Calculated properties

HSE06@PBE run on ordered Ga0.5Al0.5As0.5P0.5 (Pm, #6), -4.5% [010] uniaxial strain finished: computed energy band gap = 1.40 eV
HSE06@PBE run on ordered W0.25Mo0.75O3 (Pm, #6) finished: computed energy band gap = 2.92 eV
HSE06@PBE run on SnGeSe2 (Cmc21) (remark: doubtful: the step to a band edge, which was taken from another method's bands, may not hold here) finished: computed energy band gap = 0.34 eV
GW (G₀W₀@PBE) run on Sb2SSeTe (R3m, #160), (0001) plane strained biaxially by -0.75% finished: computed energy band gap = 0.66 eV
PBE run on KSnO3 (P4mm, #99), [100], [001] shear strain component = +1.8% finished: computed energy band gap = 0.00 eV
GW (G₀W₀@PBE) run on ordered Ba0.5Ca0.5TiO3 (P4/mmm, #123) finished: computed energy band gap = 3.36 eV
HSE06@PBE run on ordered Ge0.25Si0.75O2 (C2/m, #12), (010) plane strained biaxially by +1% finished: computed energy band gap = 5.93 eV
HSE06 run on R-phase BiFeO3, (0001) plane strained biaxially by +2.25% finished: computed energy band gap = 3.21 eV
PBE run on InP finished: computed energy band gap = 0.38 eV [experiment: band gap 1.34 eV (zincblende, 300 K)]
HSE06@PBE run on Ba2HgZnO4 (P2), +4.5% biaxial strain in the (100) plane finished: computed energy band gap = 2.72 eV
MS2 run on Ta3Al5 (P4/mmm, #123) finished: computed energy band gap = 0.00 eV
PBE0@PBE run on zincblende SnC finished: computed energy band gap = 2.15 eV